{"formula": "LiTaRe4", "sg": "F-43m", "xc": "r2SCAN meta-GGA", "volume [Å³ per atom]": 16.1}
{"formula": "monoclinic Cu₂SiTe₃", "sg": "Cc, monoclinic", "case": "temperature: 600, bands: hse06, carriers: electrons, doping: 19", "xc": "strained cells' levels (r2SCAN, without spin-orbit coupling)", "electrons' deformation potential [eV]": 4.3}
{"formula": "triclinic CNOF₅", "sg": "P1, triclinic", "xc": "HSE06 hybrid DFT", "calculated least direct gap [eV]": 5.22}
{"formula": "α-BiB₃O₆", "sg": "C2, monoclinic", "case": "temperature: 300", "xc": "r2SCAN meta-GGA", "lattice thermal conductivity in its best direction at 300 K by the Boltzmann equation in r2SCAN [W/(m K)]": 8.19, "mean lattice thermal conductivity with one isotope of each element at 300 K by the Boltzmann equation in r2SCAN [W/(m K)]": 4.44, "share of the heat-carrying phonons' scattering that is by four-phonon collisions at 300 K by the Boltzmann equation in r2SCAN [%]": 25.4, "free path beyond which half of the heat is carried at 300 K by the Boltzmann equation in r2SCAN [nm]": 19.2, "lattice thermal conductivity along a at 300 K by the Boltzmann equation in r2SCAN [W/(m K)]": 7.83, "lattice thermal conductivity along b at 300 K by the Boltzmann equation in r2SCAN [W/(m K)]": 3.14}
{"formula": "ScIn3S6", "sg": "P-31c", "case": "(30-31) surface", "xc": "r2SCAN meta-GGA", "surface energy [J/m²]": 0.29}
{"formula": "trigonal AgScSe₂", "sg": "P-3m1, trigonal", "xc": "r2SCAN meta-GGA", "energy of formation [eV per atom]": -1.28}
{"formula": "triclinic K₂HgCd₃Te₅", "sg": "P-1, triclinic", "xc": "r2SCAN meta-GGA", "shear modulus [GPa]": 7, "Young's modulus [GPa]": 18}
{"formula": "tetragonal La₃Bi₂Te₃", "sg": "P4/nmm, tetragonal", "xc": "GGA-PBEsol", "resistivity at 300 K of a square wire 8 nm wide, with spin-orbit coupling [μΩ cm]": 43.6}
{"formula": "tetragonal HfNb₃Zn", "sg": "I4mm, tetragonal", "xc": "r2SCAN meta-GGA", "density [g/cm³]": 9.64, "cohesive energy [eV/atom]": 5.49, "states at Fermi level [per eV per atom]": 0.994}
{"formula": "trigonal ordered PtSe₁.₅S₀.₅", "sg": "P-3m1, trigonal", "case": "temperature: 300, mass of: Pt, mass: 96.0", "xc": "Boltzmann equation in r2SCAN+rVV10, with Pt's mass set to 96", "mean lattice thermal conductivity at 300 K by the Boltzmann equation in r2SCAN, with one element's mass changed [W/(m K)]": 41.11, "lattice thermal conductivity in its best direction at 300 K by the Boltzmann equation in r2SCAN, with one element's mass changed [W/(m K)]": 61.10, "lattice thermal conductivity in its worst direction at 300 K by the Boltzmann equation in r2SCAN, with one element's mass changed [W/(m K)]": 1.14, "ratio of the best direction's lattice thermal conductivity to the worst's at 300 K by the Boltzmann equation in r2SCAN, with one element's mass changed": 53.74, "mean lattice thermal conductivity with one isotope of each element at 300 K by the Boltzmann equation in r2SCAN, with one element's mass changed [W/(m K)]": 43.86, "mean width of the phonons, as a share of their frequency, at 300 K by the Boltzmann equation in r2SCAN, with one element's mass changed [%]": 0.31}
{"formula": "monoclinic CsIn(TeO₃)BrCl", "sg": "P2₁/c, monoclinic", "xc": "HSE06 hybrid DFT", "calculated band gap [eV]": 4.33}
{"formula": "orthorhombic CsBa₂GaTe₄", "sg": "Pnma, orthorhombic", "case": "temperature: 300", "xc": "r2SCAN+rVV10", "lattice thermal conductivity in its best direction at 300 K by the Boltzmann equation in r2SCAN [W/(m K)]": 0.32, "mean lattice thermal conductivity with one isotope of each element at 300 K by the Boltzmann equation in r2SCAN [W/(m K)]": 0.29, "share of the heat-carrying phonons' scattering that is by four-phonon collisions at 300 K by the Boltzmann equation in r2SCAN [%]": 14.1, "free path beyond which half of the heat is carried at 300 K by the Boltzmann equation in r2SCAN [nm]": 4.8, "lattice thermal conductivity along a at 300 K by the Boltzmann equation in r2SCAN [W/(m K)]": 0.32, "lattice thermal conductivity along b at 300 K by the Boltzmann equation in r2SCAN [W/(m K)]": 0.27}
{"formula": "LiMg2Bi2", "sg": "P-3m1", "xc": "r2SCAN+rVV10", "volume [Å³ per atom]": 27.2}
{"formula": "orthorhombic ordered Cd₀.₅Zn₀.₅Sb₂", "sg": "P2₁2₁2₁, orthorhombic", "xc": "perturbation theory (r2SCAN)", "electronic permittivity, as AMSET was given it": 12.7}
{"formula": "BiMnPtO5", "sg": "Pbam", "xc": "r2SCAN meta-GGA", "net moment [μB per atom]": 0.00}
{"formula": "K3NaTa4O12", "sg": "R3m", "xc": "r2SCAN meta-GGA", "density [g/cm³]": 6.95, "energy above competing phases [meV/atom]": 7, "cohesive energy [eV/atom]": 6.39}